Computed values

Within r²SCAN, an O atom (bonded to 2 In and 1 Ga; 2.43 Å from the defect) at interstitial H (charge -1; as H on metal; nearest metals In at 1.8 Å, Ga at 1.9 Å, In at 2.5 Å, Zn at 2.6 Å and In at 3.2 Å) in amorphous 2:3:1 indium-gallium-zinc oxide (remark: not checked against measurements; a learned potential made the glass; usually not the lowest form at this charge; without the cell's charged background, about 0.2 eV higher per unit of positive charge; with the core hole its sign may differ) is found to have an initial-state O 1s binding-energy shift (relative to its element's mean in the defect-free film) of -0.06 eV and an initial-state O 1s binding-energy shift (relative to the same atom without the defect) of 0.47 eV.

Within r²SCAN, an O atom (bonded to 1 In and 2 Ga; 2.63 Å from the defect) at interstitial H (charge +1; as a hydroxyl; nearest metals Ga at 2.4 Å, Zn at 2.5 Å, Ga at 3.2 Å, Ga at 3.3 Å and In at 3.4 Å) in amorphous InGaZnO4 (cooled at 270 K/ps) (remark: not checked against measurements; a learned potential made the glass; without the cell's charged background, about 0.2 eV higher per unit of positive charge; with the core hole its sign may differ) is found to have an initial-state O 1s binding-energy shift (relative to its element's mean in the defect-free film) of -0.46 eV and an initial-state O 1s binding-energy shift (relative to the same atom without the defect) of -0.10 eV.

Within r²SCAN, an O atom (bonded to 1 Ga and 2 Zn; 3.40 Å from the defect) (the lower in shift of 2 such) at an O vacancy holding one H (charge -1; as H on metal; the missing O was bonded to 1 Ga and 3 Zn; nearest metals Zn at 1.7 Å, Ga at 1.7 Å, Zn at 1.8 Å, Zn at 2.1 Å and Zn at 3.7 Å) in amorphous gallium-zinc oxide (1:1 Ga:Zn) (remark: not checked against measurements; a learned potential made the glass; it may ionize in a larger cell; metals trap two of the electrons; without the cell's charged background, about 0.2 eV higher per unit of positive charge; with the core hole its sign may differ) is found to have an initial-state O 1s binding-energy shift (relative to its element's mean in the defect-free film) of -0.66 eV and an initial-state O 1s binding-energy shift (relative to the same atom without the defect) of -0.17 eV.

Within r²SCAN, an O atom (bonded to 3 In and 1 Zn; 3.88 Å from the defect) at interstitial H (charge -1; as a hydroxyl; nearest metals In at 2.6 Å, In at 2.7 Å, In at 2.7 Å, In at 3.0 Å and In at 3.1 Å) in amorphous 4:1:1 indium-gallium-zinc oxide (remark: not checked against measurements; a learned potential made the glass; it may ionize in a larger cell; metals trap two of the electrons, and in HSE06 such forms are almost never as stable as charge +1; without the cell's charged background, about 0.2 eV higher per unit of positive charge; with the core hole its sign may differ) is found to have an initial-state O 1s binding-energy shift (relative to its element's mean in the defect-free film) of 0.12 eV and an initial-state O 1s binding-energy shift (relative to the same atom without the defect) of -0.31 eV.

An O atom (bonded to 2 In and 1 Ga; to 3 In and 1 Ga without the defect; 2.86 Å from the defect) at interstitial H (charge -1; as a hydroxyl; nearest metals Zn at 2.3 Å, In at 2.6 Å, Ga at 2.8 Å, In at 2.9 Å and Zn at 3.0 Å) in amorphous 5:1:3 indium-gallium-zinc oxide was studied in r²SCAN (remark: not checked against measurements; a learned potential made the glass; it may ionize in a larger cell; metals trap two of the electrons, and in HSE06 such forms are almost never as stable as charge +1; without the cell's charged background, about 0.2 eV higher per unit of positive charge; with the core hole its sign may differ), where its initial-state O 1s binding-energy shift (relative to its element's mean in the defect-free film) equals -0.32 eV and its initial-state O 1s binding-energy shift (relative to the same atom without the defect) equals -0.01 eV.

An O atom (bonded to 2 In and 2 Zn; to 2 In and 1 Zn without the defect; 2.86 Å from the defect) at an O vacancy (charge 0; the missing O was bonded to 1 Ga and 2 Zn; nearest metals Zn at 1.5 Å, Ga at 1.7 Å, Zn at 1.9 Å, Ga at 3.2 Å and In at 3.6 Å) in amorphous 1:4:1 indium-gallium-zinc oxide was studied in r²SCAN (remark: not checked against measurements; a learned potential made the glass; includes a lasting rearrangement of the glass; with the core hole its sign may differ), where its initial-state O 1s binding-energy shift (relative to its element's mean in the defect-free film) equals 0.27 eV and its initial-state O 1s binding-energy shift (relative to the same atom without the defect) equals 0.63 eV.

An O atom (bonded to 3 In and 1 Zn; 2.58 Å from the defect) at interstitial H (charge -1; as a hydroxyl; nearest metals Zn at 2.1 Å, Zn at 2.4 Å, In at 2.7 Å, In at 2.8 Å and In at 2.9 Å) in amorphous indium-zinc oxide (2:1 In:Zn) was studied in r²SCAN (remark: not checked against measurements; a learned potential made the glass; it may ionize in a larger cell; metals trap two of the electrons, and in HSE06 such forms are almost never as stable as charge +1; without the cell's charged background, about 0.2 eV higher per unit of positive charge; with the core hole its sign may differ), where its initial-state O 1s binding-energy shift (relative to its element's mean in the defect-free film) equals 0.02 eV and its initial-state O 1s binding-energy shift (relative to the same atom without the defect) equals 0.02 eV.

Within r²SCAN, an O atom (bonded to 2 In and 1 Zn; 2.95 Å from the defect) at an O vacancy (charge +2; the missing O was bonded to 2 In and 1 Zn; nearest metals Zn at 2.3 Å, In at 2.3 Å, In at 2.8 Å, In at 3.1 Å and In at 3.2 Å) in amorphous 2:1:3 indium-gallium-zinc oxide (remark: not checked against measurements; a learned potential made the glass; without the cell's charged background, about 0.2 eV higher per unit of positive charge; with the core hole its sign may differ) is found to have an initial-state O 1s binding-energy shift (relative to its element's mean in the defect-free film) of -0.15 eV and an initial-state O 1s binding-energy shift (relative to the same atom without the defect) of 0.02 eV.

An O atom (bonded to 3 Ga; 3.56 Å from the defect) at interstitial H (charge -1; as H on metal; nearest metals Ga at 1.6 Å, Ga at 2.5 Å, Ga at 3.0 Å, Ga at 3.2 Å and Ga at 3.3 Å) in a-Ga2O3 was studied in r²SCAN (remark: not checked against measurements; a learned potential made the glass; usually not the lowest form at this charge; includes a lasting rearrangement of the glass; without the cell's charged background, about 0.2 eV higher per unit of positive charge; with the core hole its sign may differ), where its initial-state O 1s binding-energy shift (relative to its element's mean in the defect-free film) equals 0.27 eV and its initial-state O 1s binding-energy shift (relative to the same atom without the defect) equals 0.06 eV.

Within r²SCAN, an O atom (neighbours Ga at 1.91 Å (which has 4 O), Ga at 1.92 Å (4 O), In at 2.26 Å (5 O); 1.64 Å from the defect) at an O vacancy (charge +2; the missing O was bonded to 3 Ga; nearest metals Ga at 1.9 Å, Ga at 2.1 Å, Ga at 2.4 Å, Ga at 3.1 Å and In at 3.3 Å) in amorphous indium-gallium oxide (1:2 In:Ga) (remark: not checked against measurements; a learned potential made the glass; without the cell's charged background, about 0.2 eV higher per unit of positive charge; with the core hole its sign may differ) is found to have an initial-state O 1s binding-energy shift (relative to its element's mean in the defect-free film) of 0.92 eV and an initial-state O 1s binding-energy shift (relative to the same atom without the defect) of 1.06 eV.

An O atom (bonded to 1 In, 1 Ga and 1 Zn; 3.63 Å from the defect) at an O vacancy with one H 3.9 Å away (charge -1; as H on metal; the missing O was bonded to 1 In and 2 Ga; the metals nearest to the vacant site are In at 1.4 Å, Ga at 1.7 Å, Zn at 2.2 Å, Ga at 2.8 Å and Zn at 3.6 Å) in amorphous 1:2:1 indium-gallium-zinc oxide was studied in r²SCAN (remark: not checked against measurements; a learned potential made the glass; metals trap two of the electrons, and in HSE06 such forms are almost never as stable as charge +1; without the cell's charged background, about 0.2 eV higher per unit of positive charge; with the core hole its sign may differ), where its initial-state O 1s binding-energy shift (relative to its element's mean in the defect-free film) equals -0.29 eV and its initial-state O 1s binding-energy shift (relative to the same atom without the defect) equals 0.01 eV.

Within r²SCAN, an O atom (bonded to 4 Zn; 2.49 Å from the defect) at an O vacancy holding one H (charge -1; as H on metal; the missing O was bonded to 1 Ga and 2 Zn; nearest metals Ga at 1.5 Å, Zn at 1.5 Å, Zn at 1.9 Å, Zn at 3.1 Å and Zn at 3.2 Å) in amorphous Ga-Zn oxide (Ga:Zn = 1:5) (remark: not checked against measurements; a learned potential made the glass; it may ionize in a larger cell; metals trap two of the electrons, and in HSE06 such forms are almost never as stable as charge +1; without the cell's charged background, about 0.2 eV higher per unit of positive charge; with the core hole its sign may differ) is found to have an initial-state O 1s binding-energy shift (relative to its element's mean in the defect-free film) of -0.36 eV and an initial-state O 1s binding-energy shift (relative to the same atom without the defect) of -0.13 eV.

Within r²SCAN, an O atom (bonded to 2 Ga and 1 Zn; 3.82 Å from the defect) at interstitial H (charge -1; as a hydroxyl; nearest metals Ga at 2.5 Å, Zn at 2.5 Å, Zn at 2.6 Å, Ga at 2.7 Å and In at 2.9 Å) in amorphous 1:3:2 indium-gallium-zinc oxide (remark: not checked against measurements; a learned potential made the glass; metals trap two of the electrons, and in HSE06 such forms are almost never as stable as charge +1; includes a lasting rearrangement of the glass; without the cell's charged background, about 0.2 eV higher per unit of positive charge; with the core hole its sign may differ) is found to have an initial-state O 1s binding-energy shift (relative to its element's mean in the defect-free film) of -0.51 eV and an initial-state O 1s binding-energy shift (relative to the same atom without the defect) of 0.02 eV.

An O atom (bonded to 2 Ga and 1 Zn; 4.00 Å from the defect) at interstitial H (charge -1; as H on metal; nearest metals Zn at 1.6 Å, Zn at 1.7 Å, Ga at 3.0 Å, Ga at 3.1 Å and Zn at 3.6 Å) in amorphous 1:1:4 indium-gallium-zinc oxide was studied in r²SCAN (remark: not checked against measurements; a learned potential made the glass; usually not the lowest form at this charge; without the cell's charged background, about 0.2 eV higher per unit of positive charge; with the core hole its sign may differ), where its initial-state O 1s binding-energy shift (relative to its element's mean in the defect-free film) equals 0.36 eV and its initial-state O 1s binding-energy shift (relative to the same atom without the defect) equals -0.05 eV.

An O atom (bonded to 3 In and 1 Zn; 3.48 Å from the defect) at an O vacancy (charge 0; the missing O was bonded to 2 In and 2 Zn; nearest metals Zn at 1.8 Å, In at 1.9 Å, Zn at 2.1 Å, In at 2.4 Å and Ga at 3.4 Å) in amorphous In-Ga-Zn oxide (In:Ga:Zn = 4:2:3) was studied in r²SCAN (remark: not checked against measurements; a learned potential made the glass; with the core hole its sign may differ), where its initial-state O 1s binding-energy shift (relative to its element's mean in the defect-free film) equals -0.40 eV and its initial-state O 1s binding-energy shift (relative to the same atom without the defect) equals -0.22 eV.

An O atom (bonded to 1 Ga and 2 Zn; 3.01 Å from the defect) at interstitial H (charge -1; as a hydroxyl; nearest metals Zn at 2.4 Å, Zn at 2.5 Å, Zn at 2.6 Å, Zn at 2.6 Å and Ga at 3.2 Å) in amorphous Ga-Zn oxide (Ga:Zn = 1:2) was studied in r²SCAN (remark: not checked against measurements; a learned potential made the glass; metals trap two of the electrons, and in HSE06 such forms are almost never as stable as charge +1; includes a lasting rearrangement of the glass; without the cell's charged background, about 0.2 eV higher per unit of positive charge; with the core hole its sign may differ), where its initial-state O 1s binding-energy shift (relative to its element's mean in the defect-free film) equals -0.44 eV and its initial-state O 1s binding-energy shift (relative to the same atom without the defect) equals -0.13 eV.

Within r²SCAN, an O atom (bonded to 4 In; to 3 In without the defect; 2.40 Å from the defect) at an O vacancy (charge +2; the missing O was bonded to 3 In; nearest metals In at 2.0 Å, In at 2.1 Å, In at 2.2 Å, In at 3.4 Å and In at 3.6 Å) in a-In2O3 (remark: not checked against measurements; a learned potential made the glass; without the cell's charged background, about 0.2 eV higher per unit of positive charge; with the core hole its sign may differ) is found to have an initial-state O 1s binding-energy shift (relative to its element's mean in the defect-free film) of 0.17 eV and an initial-state O 1s binding-energy shift (relative to the same atom without the defect) of 0.40 eV.

Within r²SCAN, an O atom (bonded to 1 In and 2 Ga; 3.14 Å from the defect) at an O vacancy with two H 4.0 and 5.8 Å away (charge +2; as one H on metal and a hydroxyl; the missing O was bonded to 3 Ga; the metals nearest to the vacant site are Ga at 2.1 Å, Ga at 2.2 Å, Ga at 2.6 Å, Ga at 2.8 Å and Ga at 3.0 Å) in amorphous indium-gallium oxide (1:5 In:Ga) (remark: not checked against measurements; a learned potential made the glass; includes a lasting rearrangement of the glass; without the cell's charged background, about 0.2 eV higher per unit of positive charge; with the core hole its sign may differ) is found to have an initial-state O 1s binding-energy shift (relative to its element's mean in the defect-free film) of 0.43 eV and an initial-state O 1s binding-energy shift (relative to the same atom without the defect) of 0.19 eV.

Within r²SCAN, an O atom (bonded to 2 In and 2 Zn; 3.11 Å from the defect) at an O vacancy with one H 2.6 Å away (charge -1; as H on metal; the missing O was bonded to 2 In and 2 Zn; the metals nearest to the vacant site are Zn at 1.6 Å, In at 1.9 Å, In at 2.1 Å, Zn at 2.5 Å and Zn at 3.5 Å) in amorphous 2:1:1 indium-gallium-zinc oxide (remark: not checked against measurements; a learned potential made the glass; metals trap two of the electrons, and in HSE06 such forms are almost never as stable as charge +1; without the cell's charged background, about 0.2 eV higher per unit of positive charge; with the core hole its sign may differ) is found to have an initial-state O 1s binding-energy shift (relative to its element's mean in the defect-free film) of 0.25 eV and an initial-state O 1s binding-energy shift (relative to the same atom without the defect) of -0.07 eV.

An O atom (bonded to 2 Ga and 1 Zn; 3.00 Å from the defect) at interstitial H (charge +1; as a hydroxyl; nearest metals Ga at 2.3 Å, Zn at 2.3 Å, Ga at 2.6 Å, Ga at 2.7 Å and Ga at 2.8 Å) in amorphous gallium-zinc oxide (5:1 Ga:Zn) was studied in r²SCAN (remark: not checked against measurements; a learned potential made the glass; includes a lasting rearrangement of the glass; without the cell's charged background, about 0.2 eV higher per unit of positive charge; with the core hole its sign may differ), where its initial-state O 1s binding-energy shift (relative to its element's mean in the defect-free film) equals -0.15 eV and its initial-state O 1s binding-energy shift (relative to the same atom without the defect) equals 0.30 eV.

Within r²SCAN, an O atom (bonded to 3 In and 1 Zn; 3.24 Å from the defect) at interstitial H (charge -1; as a hydroxyl; nearest metals Zn at 2.5 Å, Ga at 2.7 Å, In at 2.7 Å, Zn at 2.7 Å and In at 2.9 Å) in amorphous 3:1:1 indium-gallium-zinc oxide (remark: not checked against measurements; a learned potential made the glass; it may ionize in a larger cell; metals trap two of the electrons, and in HSE06 such forms are almost never as stable as charge +1; without the cell's charged background, about 0.2 eV higher per unit of positive charge; with the core hole its sign may differ) is found to have an initial-state O 1s binding-energy shift (relative to its element's mean in the defect-free film) of -0.35 eV and an initial-state O 1s binding-energy shift (relative to the same atom without the defect) of -0.24 eV.

An O atom (bonded to 1 Ga and 2 Zn; 2.98 Å from the defect) at an O vacancy (charge 0; the missing O was bonded to 1 Ga and 3 Zn; nearest metals Zn at 1.4 Å, Ga at 1.6 Å, Zn at 2.4 Å, Zn at 2.6 Å and Zn at 3.3 Å) in amorphous 1:3:6 indium-gallium-zinc oxide was studied in r²SCAN (remark: not checked against measurements; a learned potential made the glass; includes a lasting rearrangement of the glass; with the core hole its sign may differ), where its initial-state O 1s binding-energy shift (relative to its element's mean in the defect-free film) equals -0.16 eV and its initial-state O 1s binding-energy shift (relative to the same atom without the defect) equals -0.31 eV.

An O atom (bonded to 4 In; 3.86 Å from the defect) at interstitial H (charge +1; as a hydroxyl; nearest metals Zn at 2.4 Å, In at 2.6 Å, Zn at 2.7 Å, In at 2.7 Å and In at 2.8 Å) in amorphous In-Zn oxide (In:Zn = 5:1) was studied in r²SCAN (remark: not checked against measurements; a learned potential made the glass; without the cell's charged background, about 0.2 eV higher per unit of positive charge; with the core hole its sign may differ), where its initial-state O 1s binding-energy shift (relative to its element's mean in the defect-free film) equals 0.01 eV and its initial-state O 1s binding-energy shift (relative to the same atom without the defect) equals 0.11 eV.

An O atom (bonded to 1 In and 2 Ga; 3.84 Å from the defect) (the lower in shift of 2 such) at an O vacancy with one H 2.4 Å away (charge -1; as H on metal; the missing O was bonded to 1 In and 2 Ga; the metals nearest to the vacant site are Ga at 1.3 Å, In at 1.9 Å, Ga at 2.2 Å, Ga at 3.6 Å and In at 3.6 Å) in amorphous In-Ga oxide (In:Ga = 1:1) was studied in r²SCAN (remark: not checked against measurements; a learned potential made the glass; metals trap two of the electrons, and in HSE06 such forms are almost never as stable as charge +1; without the cell's charged background, about 0.2 eV higher per unit of positive charge; with the core hole its sign may differ), where its initial-state O 1s binding-energy shift (relative to its element's mean in the defect-free film) equals 0.17 eV and its initial-state O 1s binding-energy shift (relative to the same atom without the defect) equals -0.13 eV.